[GGA-PBEsol] Ti₂WZrC₄ [R3̄m, rhombohedral]: density of states N(E) averaged over approximately EF ± 0.2 eV = 0.279 states/eV per atom
[GGA-PBE] δ-WN [P6̄m2, hexagonal]: density of states N(E) averaged over approximately EF ± 0.2 eV = 0.528 states/eV per atom, mean Fermi velocity ⟨vF⟩ = 6.934 10⁵ m/s
[GGA-PBE] SnInAg₆ [P4/mmm, tetragonal], Ge_In, 1 in 4 (remark: doubtful: the k-mesh, or the interpolation on it, may be too coarse): density of states N(E) averaged over approximately EF ± 0.4 eV = 0.264 states/eV per atom
[HSE] BP [P63/mmc], sheet, 5 layers: calculated VBM–CBM gap = 0.38 eV; vs expt.: bulk BP (F-43m): band gap = 2.0 eV (298 K)
[r2SCAN+rVV10] Mo₂WNbS₈ [Pmm2, orthorhombic], neutral W_Mo (site 2 of 2), 24-atom cell, from the pure elements (remark: doubtful: it includes the strain energy of another functional's geometry): energy of formation = 0.25 eV
[DFT-LDA] ε-FeSi-type NiSi (001) surface, 4.5 Å film (remark: doubtful: it includes the strain energy of another functional's geometry): surface energy per unit area = 1.47 J/m^2
[SCAN] GeSi7 [R3m], Al substituting for Ge, 1 in 4 (remark: doubtful: it includes the strain energy of another functional's geometry): ΔE_sub = 0.88 eV
[r²SCAN] CuNiCo (100) surface [I4mm, tetragonal], 4.9 Å film: net spin moment = 0.89 μ_B/atom
[SevenNet-l3i5 (machine-learned potential)] MoRe₃S₃Se₂Te₃ [Cm, monoclinic] (remark: doubtful: it includes the strain energy of another functional's geometry): ΔHf = -0.27 eV/atom
[SevenNet-l3i5 (machine-learned potential)] AlInCdS₄, neutral V_S (next to 3 Cd and 1 In) in a sheet, 28-atom cell, from the pure elements: energy of formation = 0.94 eV
[r²SCAN] Mo₂Ti [Fmmm, orthorhombic], Zr_Ti, 25% Zr: density of states N(E) averaged over approximately EF ± 0.4 eV = 0.909 states/eV per atom
[GGA-PBE] Al₂NiRu [P4mm, tetragonal]: length of lattice vector a = 2.999 angstrom, c lattice constant = 17.20 angstrom